Calculated properties

O10P2TaV [P4mm] / DFT (PBEsol) (remark: doubtful: the cell and its end members may not have kept one structure) / ΔH_mix relative to TaPO5 (P4/nmm) and VPO5 (P4/nmm) 18.11 meV/atom